Computed values

compound  symmetry  method  computed band gap [eV]
ScGa3N4  P-6m2  DFT-LDA  1.21